Relaxed structures from a DFT study of interstitial H near the interface of monoclinic ZrO2(001) on amorphous SiO2

They can include metastable forms and reference structures, such as a clean host or a free molecule. Learned potentials proposed many of the starting structures, and made any amorphous part.

A periodic cell (HO178Si39Zr50, net moment 1 μB), relaxed in r2SCAN:
268
Lattice="11.5549 0 0 0.1303 11.6515 0 0 0 26.6745" pbc="T T T"
O 0.556 4.107 0.042
O 10.607 1.837 0.092
O 2.909 8.697 0.078
O 8.03 8.906 0.099
O 3.489 11.404 0.054
O 1.191 6.791 0.194
O 6.224 4.184 0.298
O 2.804 2.283 0.488
O 9.757 5.34 0.536
O 0.608 9.374 0.485
O 7.515 0.26 0.609
Zr 5.742 11.48 0.672
O 5.492 7.057 0.765
Zr 3.563 6.814 0.98
Zr 10.096 9.07 0.978
Zr 0.81 2.24 1.232
Zr 7.841 4.513 1.228
Zr 9.204 0.778 1.392
Zr 4.784 3.205 1.385
Zr 2.443 10.171 1.54
Zr 0.155 5.62 1.585
Zr 6.887 8.03 1.663
O 1.216 0.307 1.776
O 8.396 2.702 1.809
O 3.668 4.912 1.759
O 5.937 9.797 1.891
O 10.759 7.414 2.023
O 5.521 1.452 2.364
O 10.214 10.77 2.405
O 7.816 6.201 2.464
O 0.928 3.801 2.551
O 3.327 8.431 2.571
O 8.705 8.716 2.729
O 10.917 1.744 2.753
O 6.361 4.031 2.831
O 1.747 6.313 2.813
O 3.917 11.046 2.767
O 3.563 2.858 3.232
O 10.42 5.15 3.236
O 8.198 0.548 3.283
O 1.263 9.805 3.269
O 5.939 7.63 3.499
Zr 7.216 2.305 3.709
Zr 2.661 4.64 3.728
Zr 9.59 7.02 3.735
Zr 0.358 11.647 3.678
Zr 4.895 9.419 3.761
Zr 4.016 1.053 4.029
Zr 1.801 7.995 4.138
Zr 8.753 10.38 4.102
Zr 10.956 3.375 4.167
Zr 6.386 5.725 4.178
O 1.966 0.773 4.425
O 8.944 3.038 4.534
O 4.378 5.409 4.498
O 6.73 10.089 4.483
O 11.339 7.582 4.601
O 5.91 1.322 5.049
O 1.319 3.657 5.122
O 8.29 5.971 5.136
O 10.637 10.633 5.064
O 3.679 8.311 5.174
O 11.259 1.469 5.369
O 6.677 3.802 5.413
O 2.105 6.112 5.442
O 9.051 8.443 5.405
O 4.431 10.802 5.365
O 3.625 2.067 5.921
O 1.38 9.048 5.934
O 8.355 11.41 5.939
O 10.585 4.428 5.979
O 6.014 6.651 6.074
Zr 1.614 1.734 6.328
Zr 6.347 11.04 6.329
Zr 8.557 4.078 6.39
Zr 3.973 6.397 6.418
Zr 10.954 8.672 6.389
Zr 9.988 0.409 6.736
Zr 5.363 2.764 6.737
Zr 0.787 5.091 6.814
Zr 7.77 7.398 6.817
Zr 3.141 9.722 6.767
O 6.804 9.2 7.146
O 2.164 11.523 7.067
O 9.075 2.256 7.186
O 4.424 4.568 7.181
O 11.439 6.906 7.292
O 6.256 1.054 7.69
O 1.659 3.376 7.746
O 10.966 10.357 7.681
O 8.642 5.699 7.806
O 4.037 8.018 7.798
O 0.112 1.28 8.002
O 7.089 3.641 8.037
O 4.835 10.592 7.966
O 2.481 5.944 8.094
O 9.448 8.242 8.089
O 2.016 9.359 8.544
O 8.877 0.069 8.556
O 4.308 2.446 8.568
O 11.221 4.726 8.66
O 6.713 7.085 8.728
Zr 1.106 11.193 8.938
Zr 7.983 1.885 8.96
Zr 3.359 4.233 9.036
Zr 5.724 8.884 8.999
Zr 10.319 6.557 9.136
Zr 4.745 0.597 9.32
Zr 0.155 2.912 9.418
Zr 9.458 9.911 9.401
Zr 7.156 5.248 9.478
Zr 2.522 7.605 9.494
O 2.728 0.278 9.676
O 7.471 9.582 9.799
O 5.147 4.91 9.923
O 9.716 2.421 9.953
O 0.541 7.123 9.997
O 6.643 0.85 10.309
O 11.342 10.196 10.262
O 2.019 3.21 10.353
O 4.456 7.813 10.431
O 9.022 5.418 10.46
O 0.466 0.98 10.625
O 7.4 3.316 10.595
O 5.213 10.335 10.565
O 2.876 5.636 10.72
O 9.772 7.965 10.813
O 4.349 1.662 11.104
O 2.123 8.892 11.159
O 9.039 11.045 11.207
O 11.325 3.903 11.319
Zr 2.336 1.224 11.582
O 6.759 6.167 11.597
Zr 9.277 3.647 11.665
Zr 4.754 5.928 11.736
Zr 7.112 10.544 11.682
Zr 6.167 2.216 11.845
Zr 0.116 8.31 11.782
Zr 3.894 9.475 11.944
Zr 10.831 11.626 11.918
Zr 1.551 4.633 12.101
O 3.022 11.22 12.309
Zr 8.474 7.091 12.461
O 7.568 8.827 12.461
O 5.028 3.887 12.589
O 1.483 6.943 12.667
O 11.089 9.907 12.781
O 9.683 1.648 12.919
O 2.552 2.912 12.92
O 7.238 0.678 12.962
O 4.086 7.657 13.037
O 7.652 3.091 13.126
O 9.415 4.974 13.17
O 5.464 10.61 13.17
O 0.672 0.67 13.286
O 10.569 7.112 13.276
O 3.265 5.405 13.405
Si 4.004 3.121 13.622
O 4.783 1.612 13.655
Si 8.274 1.715 13.731
O 0.455 4.818 13.721
Si 2.748 6.929 13.67
H 2.785 9.711 13.667
Si 10.655 5.617 14.014
Si 5.016 0.071 14.3
O 1.517 9.954 14.419
O 8.166 6.995 14.465
Si 0.767 11.453 14.625
O 3.891 3.503 15.145
O 2.322 7.532 15.131
O 3.852 11.243 15.11
O 10.817 11.126 15.164
O 8.182 1.68 15.357
O 6.095 0.254 15.481
O 10.471 5.393 15.613
Si 1.612 8.886 15.675
O 9.05 9.181 15.66
O 1.451 0.414 15.901
Si 8.334 7.722 15.879
O 11.626 8.768 16.124
Si 10.415 9.875 16.133
Si 6.871 1.389 16.316
Si 2.904 11.251 16.404
O 5.988 2.749 16.54
O 6.879 7.897 16.539
Si 4.596 3.603 16.579
O 2.507 9.701 16.765
O 4.759 5.186 16.855
Si 10.374 5.886 17.146
O 9.176 6.967 17.074
O 3.452 0.346 17.65
O 3.511 3.004 17.61
O 0.228 6.56 17.581
O 10.274 10.459 17.614
O 4.653 7.755 17.734
O 7.206 0.771 17.772
Si 6.162 8.369 17.89
Si 4.253 6.2 18.021
O 6.391 9.96 17.975
O 10.128 4.742 18.312
O 2.676 6.087 18.275
Si 3.088 1.71 18.462
O 1.512 1.684 18.78
Si 1.22 6.452 18.848
Si 7.067 11.178 18.803
Si 10.113 10.74 19.184
O 5.061 5.701 19.328
O 6.721 7.752 19.295
O 10.786 0.442 19.545
O 8.513 10.836 19.48
O 1.277 7.854 19.632
O 3.995 1.76 19.779
Si 10.822 4.445 19.781
O 0.648 5.3 19.831
Si 0.387 1.498 19.937
O 5.963 11.486 19.942
O 10.814 9.542 20.026
O 11.178 2.904 20.07
Si 6.217 6.471 20.145
O 7.461 5.49 20.397
Si 0.716 9.042 20.547
O 1.819 10.245 20.505
Si 4.837 0.802 20.763
O 9.872 4.878 21.02
O 1.181 1.014 21.29
O 3.686 0.003 21.619
O 5.861 1.734 21.584
Si 8.396 5.026 21.631
O 5.536 6.857 21.575
Si 2.21 11.342 21.652
O 5.289 4.236 22.06
O 0.574 8.569 22.094
O 7.805 3.6 22.201
Si 6.296 3.023 22.436
Si 5.098 5.734 22.659
O 8.361 6.193 22.779
O 1.74 10.69 23.083
O 3.597 5.854 23.182
Si 0.772 9.409 23.464
O 6.102 2.507 23.966
O 6.062 5.873 23.953
O 10.893 9.888 24.014
Si 7.466 6.633 24.076
O 7.216 8.207 24.313
O 10.228 0.687 24.384
O 1.721 4.713 24.405
O 11.355 2.984 24.463
O 8.387 10.469 24.538
O 3.569 1.439 24.628
Si 3.237 5.19 24.626
O 1.363 8.46 24.633
O 10.793 5.504 24.806
Si 9.913 10.844 24.853
Si 4.839 2.443 24.955
O 4.161 3.902 24.998
Si 0.343 4.37 25.11
Si 11.206 1.603 25.248
Si 7.377 9.471 25.337
O 8.226 6.055 25.396
O 1.15 1.041 25.685
O 3.47 6.232 25.784
Si 9.785 6.239 25.833
O 6.039 10.258 25.755
Si 2.78 1.081 26.007
O 10.232 7.753 26.052
Si 1.409 8.274 26.235
O 5.27 1.84 26.413
O 10.066 10.841 26.472

A periodic cell (HO178Si39Zr50, charge +1), relaxed in r2SCAN:
268
Lattice="11.5549 0 0 0.1303 11.6515 0 0 0 26.6745" pbc="T T T"
O 0.567 4.122 0.041
O 10.608 1.856 0.09
O 2.918 8.711 0.085
O 8.037 8.924 0.103
O 3.491 11.415 0.065
O 1.2 6.809 0.199
O 6.215 4.194 0.298
O 2.811 2.292 0.495
O 9.767 5.35 0.547
O 0.617 9.388 0.488
O 7.521 0.275 0.609
Zr 5.751 11.489 0.649
O 5.502 7.063 0.773
Zr 3.57 6.825 0.974
Zr 10.103 9.085 0.971
Zr 0.813 2.256 1.224
Zr 7.837 4.53 1.217
Zr 9.21 0.795 1.383
Zr 4.778 3.213 1.377
Zr 2.446 10.183 1.543
Zr 0.161 5.637 1.579
Zr 6.89 8.052 1.659
O 1.216 0.318 1.783
O 8.392 2.719 1.809
O 3.664 4.924 1.768
O 5.929 9.813 1.894
O 10.765 7.431 2.031
O 5.522 1.469 2.37
O 10.217 10.789 2.407
O 7.822 6.217 2.464
O 0.929 3.817 2.55
O 3.328 8.444 2.584
O 10.917 1.763 2.748
O 8.707 8.733 2.732
O 6.362 4.051 2.831
O 1.745 6.33 2.826
O 3.91 11.055 2.791
O 3.56 2.868 3.237
O 10.426 5.168 3.245
O 8.2 0.563 3.285
O 1.264 9.816 3.285
O 5.943 7.643 3.506
Zr 0.226 0.007 3.668
Zr 7.211 2.317 3.697
Zr 2.662 4.653 3.719
Zr 9.592 7.034 3.726
Zr 4.894 9.429 3.764
Zr 4.018 1.066 4.027
Zr 1.805 8.008 4.142
Zr 8.752 10.395 4.092
Zr 10.95 3.389 4.153
Zr 6.391 5.739 4.166
O 1.965 0.79 4.431
O 8.94 3.056 4.533
O 4.381 5.422 4.504
O 6.729 10.103 4.491
O 11.342 7.601 4.612
O 5.91 1.329 5.056
O 1.313 3.665 5.124
O 8.289 5.98 5.138
O 10.633 10.641 5.065
O 3.682 8.317 5.192
O 11.252 1.479 5.359
O 6.67 3.809 5.416
O 9.046 8.45 5.412
O 4.43 10.804 5.391
O 2.106 6.116 5.45
O 3.625 2.085 5.927
O 8.351 11.419 5.943
O 10.583 4.436 5.987
O 1.39 9.052 5.972
O 6.019 6.657 6.083
Zr 1.614 1.761 6.303
Zr 6.348 11.047 6.331
Zr 8.552 4.093 6.378
Zr 3.983 6.401 6.406
Zr 10.953 8.683 6.383
Zr 9.978 0.43 6.712
Zr 5.367 2.769 6.732
Zr 0.778 5.105 6.801
Zr 7.772 7.408 6.811
Zr 3.151 9.729 6.784
O 2.174 11.541 7.072
O 9.062 2.267 7.182
O 4.419 4.571 7.194
O 6.792 9.199 7.157
O 11.438 6.917 7.299
O 6.255 1.063 7.699
O 10.974 10.382 7.676
O 1.666 3.402 7.755
O 8.64 5.716 7.814
O 4.042 8.016 7.818
O 0.109 1.322 7.98
O 7.086 3.654 8.04
O 4.84 10.594 8
O 2.481 5.967 8.095
O 9.457 8.26 8.098
O 8.892 0.085 8.554
O 4.303 2.442 8.586
O 2.05 9.383 8.622
O 11.233 4.752 8.676
O 6.705 7.09 8.751
Zr 1.087 11.25 8.885
Zr 7.983 1.894 8.953
Zr 3.351 4.225 9.029
Zr 5.735 8.883 9.01
Zr 10.321 6.569 9.135
Zr 4.743 0.605 9.326
Zr 0.159 2.932 9.421
Zr 9.487 9.936 9.382
Zr 7.156 5.246 9.473
Zr 2.526 7.57 9.453
O 2.723 0.242 9.715
O 7.492 9.615 9.776
O 5.137 4.922 9.935
O 9.72 2.434 9.952
O 0.54 7.196 10.003
O 6.645 0.845 10.313
O 11.386 10.218 10.258
O 2.032 3.182 10.369
O 9.01 5.416 10.461
O 4.399 7.838 10.492
O 0.473 1.003 10.612
O 7.393 3.315 10.594
O 5.239 10.306 10.606
O 2.85 5.628 10.695
O 9.748 7.943 10.845
H 1.843 9.863 10.975
O 4.353 1.62 11.135
O 9.07 11.057 11.188
O 11.331 3.92 11.32
O 2.101 8.983 11.272
Zr 2.341 1.208 11.597
O 6.733 6.165 11.625
Zr 9.278 3.658 11.661
Zr 4.732 5.931 11.721
Zr 7.172 10.564 11.663
Zr 10.717 0.004 11.918
Zr 6.181 2.216 11.855
Zr 11.569 8.257 11.854
Zr 1.56 4.615 12.104
Zr 4.067 9.536 12.081
O 3.048 11.155 12.323
O 7.528 8.82 12.437
Zr 8.428 7.075 12.495
O 5.023 3.865 12.578
O 1.49 6.949 12.613
O 11.07 9.915 12.764
O 9.71 1.663 12.92
O 2.562 2.895 12.935
O 7.272 0.685 12.966
O 7.668 3.095 13.123
O 4.024 7.747 13.12
O 0.74 0.62 13.228
O 9.427 4.975 13.175
O 5.529 10.619 13.2
O 10.558 7.114 13.329
O 3.279 5.433 13.362
Si 4.019 3.1 13.632
O 4.785 1.588 13.684
Si 8.303 1.729 13.743
O 0.474 4.843 13.725
Si 2.711 6.927 13.679
Si 10.656 5.603 14.046
O 1.594 9.884 14.342
Si 5.067 0.072 14.352
O 8.148 7.007 14.477
Si 0.85 11.36 14.56
O 3.931 3.546 15.134
O 2.264 7.457 15.144
O 3.94 11.12 15.122
O 10.884 11.113 15.115
O 8.222 1.704 15.365
O 6.154 0.272 15.503
O 10.469 5.373 15.634
Si 1.614 8.869 15.627
O 9.064 9.2 15.626
O 1.532 0.374 15.81
Si 8.345 7.75 15.889
O 11.628 8.761 16.085
Si 10.441 9.886 16.101
Si 6.917 1.418 16.343
Si 2.94 11.193 16.384
O 6.02 2.769 16.532
O 6.894 7.926 16.547
Si 4.621 3.613 16.584
O 2.502 9.659 16.745
O 4.782 5.19 16.878
O 9.199 6.991 17.066
Si 10.386 5.897 17.165
O 3.468 0.316 17.622
O 3.531 2.974 17.578
O 0.242 6.568 17.587
O 10.291 10.482 17.575
O 4.668 7.765 17.737
O 7.237 0.796 17.796
Si 6.171 8.392 17.9
Si 4.27 6.212 18.038
O 6.396 9.984 17.972
O 10.128 4.761 18.327
O 2.693 6.081 18.274
Si 3.104 1.682 18.435
O 1.528 1.664 18.753
Si 7.091 11.186 18.812
Si 1.239 6.452 18.852
Si 10.14 10.738 19.154
O 5.079 5.725 19.347
O 6.735 7.777 19.303
O 10.806 0.439 19.528
O 8.541 10.822 19.462
O 1.312 7.848 19.643
O 4.015 1.735 19.749
Si 10.837 4.447 19.788
O 0.661 5.301 19.832
Si 0.406 1.496 19.918
O 11.198 2.903 20.047
O 10.845 9.533 19.982
O 5.999 11.487 19.962
Si 6.238 6.496 20.159
O 7.486 5.519 20.408
Si 0.737 9.045 20.538
O 1.839 10.247 20.502
Si 4.852 0.802 20.759
O 9.89 4.868 21.035
O 1.2 1.021 21.274
O 3.701 0.009 21.62
O 5.857 1.753 21.579
Si 8.414 5.031 21.639
O 5.562 6.879 21.591
Si 2.225 11.35 21.645
O 5.296 4.254 22.06
O 0.573 8.587 22.09
O 7.81 3.607 22.201
Si 6.299 3.036 22.431
Si 5.111 5.751 22.662
O 8.381 6.187 22.8
O 1.748 10.705 23.08
O 3.61 5.872 23.186
Si 0.781 9.423 23.459
O 6.103 2.519 23.964
O 6.069 5.878 23.965
O 10.905 9.899 24.024
Si 7.476 6.631 24.086
O 7.233 8.208 24.318
O 10.234 0.701 24.383
O 1.725 4.738 24.404
O 11.367 2.998 24.461
O 8.396 10.481 24.54
O 3.57 1.444 24.63
Si 3.245 5.202 24.622
O 1.374 8.476 24.632
O 10.794 5.515 24.812
Si 4.84 2.452 24.948
Si 9.922 10.857 24.851
O 4.156 3.908 25.006
Si 0.35 4.385 25.105
Si 11.21 1.619 25.244
Si 7.388 9.477 25.33
O 8.224 6.059 25.42
O 1.152 1.059 25.7
O 3.48 6.239 25.789
Si 9.788 6.246 25.84
O 6.048 10.262 25.75
Si 2.785 1.091 26.01
O 10.235 7.761 26.063
Si 1.418 8.29 26.232
O 5.272 1.846 26.41
O 10.071 10.858 26.474

A periodic cell (HO178Si39Zr50, charge +1), relaxed in r2SCAN:
268
Lattice="11.5549 0 0 0.1303 11.6515 0 0 0 26.6745" pbc="T T T"
O 0.561 4.113 0.048
O 10.608 1.845 0.101
O 2.915 8.702 0.085
O 8.033 8.912 0.103
O 3.489 11.409 0.064
O 1.197 6.799 0.203
O 6.221 4.185 0.307
O 2.81 2.288 0.498
O 9.758 5.344 0.543
O 0.613 9.38 0.49
O 7.518 0.265 0.619
Zr 5.747 11.481 0.66
O 5.5 7.056 0.771
Zr 3.569 6.816 0.975
Zr 10.1 9.076 0.975
Zr 0.814 2.247 1.233
Zr 7.841 4.518 1.229
Zr 9.208 0.784 1.394
Zr 4.779 3.206 1.385
Zr 2.444 10.176 1.542
Zr 0.157 5.626 1.583
Zr 6.889 8.039 1.661
O 1.22 0.314 1.792
O 8.394 2.708 1.821
O 3.669 4.918 1.775
O 5.93 9.801 1.896
O 10.763 7.42 2.034
O 5.521 1.462 2.377
O 10.216 10.778 2.416
O 7.819 6.207 2.471
O 0.927 3.808 2.558
O 3.326 8.436 2.581
O 8.706 8.723 2.734
O 10.919 1.75 2.764
O 6.361 4.04 2.841
O 1.743 6.317 2.827
O 3.912 11.049 2.783
O 3.551 2.855 3.239
O 10.419 5.153 3.246
O 8.198 0.553 3.292
O 1.259 9.806 3.275
O 5.939 7.632 3.507
Zr 7.212 2.307 3.706
Zr 2.659 4.643 3.726
Zr 9.591 7.023 3.729
Zr 0.358 11.647 3.679
Zr 4.893 9.42 3.761
Zr 4.015 1.056 4.032
Zr 1.801 8.001 4.136
Zr 8.754 10.385 4.099
Zr 10.954 3.38 4.166
Zr 6.384 5.73 4.175
O 1.966 0.764 4.454
O 8.942 3.04 4.546
O 4.378 5.405 4.516
O 6.73 10.095 4.49
O 11.341 7.587 4.612
O 5.907 1.319 5.062
O 1.315 3.657 5.133
O 8.287 5.969 5.144
O 10.633 10.633 5.076
O 3.677 8.308 5.186
O 11.257 1.469 5.383
O 6.67 3.797 5.425
O 9.048 8.441 5.409
O 4.429 10.799 5.378
O 2.103 6.113 5.454
O 3.624 2.081 5.933
O 1.381 9.067 5.942
O 10.583 4.431 5.992
O 8.354 11.414 5.95
O 6.013 6.651 6.085
Zr 1.615 1.74 6.33
Zr 6.347 11.048 6.322
Zr 8.555 4.078 6.386
Zr 3.974 6.399 6.415
Zr 10.954 8.678 6.383
Zr 9.985 0.413 6.736
Zr 5.363 2.764 6.74
Zr 0.782 5.099 6.808
Zr 7.776 7.391 6.806
Zr 3.142 9.724 6.769
O 6.8 9.194 7.145
O 2.194 11.541 7.117
O 9.075 2.26 7.203
O 4.423 4.568 7.21
O 11.434 6.911 7.299
O 6.253 1.062 7.702
O 10.969 10.364 7.695
O 1.656 3.389 7.766
O 8.645 5.701 7.817
O 4.036 8.023 7.812
O 0.116 1.284 8.017
O 7.086 3.643 8.048
O 4.84 10.597 7.977
O 2.479 5.956 8.101
O 9.443 8.249 8.091
O 8.878 0.074 8.569
O 4.287 2.431 8.597
O 2.009 9.356 8.557
O 11.222 4.738 8.679
O 6.711 7.077 8.736
Zr 1.1 11.189 8.942
Zr 7.977 1.883 8.96
Zr 3.347 4.234 9.028
Zr 5.743 8.875 8.972
Zr 10.312 6.566 9.132
Zr 4.737 0.59 9.319
Zr 0.133 2.92 9.414
Zr 9.463 9.913 9.396
Zr 7.159 5.24 9.478
Zr 2.511 7.604 9.485
O 2.728 0.208 9.78
O 7.471 9.602 9.791
O 5.143 4.899 9.941
O 9.712 2.428 9.964
O 0.54 7.157 9.995
O 6.616 0.842 10.317
O 11.344 10.198 10.277
O 2.021 3.155 10.378
O 9.015 5.421 10.473
O 4.459 7.801 10.454
O 0.459 0.987 10.635
O 7.393 3.307 10.604
O 5.205 10.3 10.563
O 2.86 5.614 10.711
O 9.766 7.974 10.816
O 4.32 1.591 11.154
O 2.161 8.919 11.193
O 9.038 11.048 11.213
O 11.331 3.905 11.332
Zr 2.303 1.291 11.553
O 6.747 6.158 11.616
Zr 9.272 3.652 11.677
Zr 4.754 5.905 11.727
Zr 7.123 10.545 11.679
Zr 0.101 8.319 11.782
Zr 6.166 2.21 11.857
Zr 3.967 9.408 11.897
Zr 10.819 11.631 11.931
Zr 1.542 4.643 12.117
O 7.533 8.819 12.445
O 2.963 11.15 12.445
Zr 8.468 7.088 12.469
O 5.014 3.87 12.584
O 1.483 6.944 12.636
O 11.088 9.918 12.792
O 9.681 1.646 12.932
O 2.553 2.914 12.933
O 7.235 0.673 12.968
O 7.648 3.084 13.128
O 4.055 7.737 13.08
O 9.419 4.975 13.182
O 5.436 10.613 13.155
H 2.404 10.823 13.183
O 0.694 0.694 13.285
O 10.569 7.119 13.262
O 3.283 5.443 13.394
Si 4.009 3.107 13.639
O 4.796 1.611 13.676
Si 8.271 1.712 13.746
O 0.463 4.844 13.735
Si 2.727 6.947 13.666
Si 10.653 5.634 14.028
Si 5.028 0.066 14.313
O 1.55 10.054 14.374
O 8.172 7.017 14.46
Si 0.74 11.509 14.658
O 3.881 3.522 15.148
O 2.293 7.582 15.096
O 3.839 11.261 15.094
O 10.787 11.184 15.162
O 8.174 1.678 15.365
O 6.109 0.228 15.486
O 10.473 5.427 15.622
Si 1.608 8.959 15.611
O 9.032 9.217 15.639
O 1.444 0.467 15.916
Si 8.326 7.754 15.877
O 11.619 8.818 16.041
Si 10.398 9.907 16.118
Si 6.864 1.38 16.33
Si 2.899 11.284 16.402
O 5.97 2.736 16.527
O 6.867 7.918 16.523
Si 4.592 3.612 16.588
O 2.485 9.737 16.741
O 4.768 5.193 16.856
O 9.174 7.008 17.067
Si 10.373 5.927 17.157
O 3.471 0.37 17.634
O 3.506 3.021 17.617
O 0.217 6.619 17.59
O 10.281 10.462 17.608
O 4.65 7.762 17.728
O 7.199 0.772 17.785
Si 6.158 8.374 17.889
Si 4.249 6.208 18.021
O 6.39 9.964 17.982
O 2.668 6.095 18.249
O 10.126 4.776 18.309
Si 3.097 1.722 18.47
O 1.522 1.676 18.785
Si 1.224 6.475 18.845
Si 7.067 11.175 18.818
Si 10.121 10.743 19.183
O 5.049 5.709 19.332
O 6.724 7.744 19.284
O 10.789 0.448 19.539
O 8.52 10.833 19.477
O 1.306 7.866 19.645
O 4.014 1.765 19.777
Si 10.826 4.461 19.775
O 0.65 5.317 19.818
Si 0.388 1.506 19.937
O 11.181 2.917 20.046
O 10.827 9.543 20.016
O 5.966 11.48 19.958
Si 6.216 6.471 20.144
O 7.458 5.487 20.397
O 1.823 10.263 20.512
Si 0.729 9.054 20.551
Si 4.843 0.807 20.773
O 9.876 4.885 21.017
O 1.174 1.03 21.296
O 3.683 0.023 21.63
O 5.87 1.737 21.591
Si 8.4 5.029 21.629
O 5.542 6.86 21.576
Si 2.208 11.361 21.66
O 5.295 4.238 22.065
O 0.576 8.584 22.099
O 7.812 3.603 22.206
Si 6.304 3.026 22.44
Si 5.103 5.738 22.659
O 8.365 6.195 22.779
O 1.738 10.707 23.092
O 3.603 5.854 23.186
Si 0.776 9.42 23.469
O 6.108 2.511 23.973
O 6.064 5.879 23.957
O 10.898 9.891 24.03
Si 7.471 6.633 24.075
O 7.225 8.209 24.315
O 10.23 0.693 24.392
O 1.727 4.714 24.412
O 11.355 2.991 24.47
O 8.39 10.477 24.547
O 3.572 1.441 24.635
Si 3.244 5.19 24.626
O 1.37 8.469 24.637
O 10.8 5.512 24.814
Si 9.916 10.85 24.859
Si 4.844 2.445 24.956
O 4.165 3.903 25.012
Si 0.348 4.376 25.112
Si 11.206 1.611 25.254
Si 7.382 9.472 25.334
O 8.228 6.058 25.4
O 1.151 1.054 25.704
O 3.474 6.231 25.789
Si 9.786 6.241 25.837
O 6.043 10.258 25.757
Si 2.783 1.087 26.012
O 10.234 7.755 26.065
Si 1.414 8.281 26.236
O 5.273 1.839 26.418
O 10.066 10.849 26.482
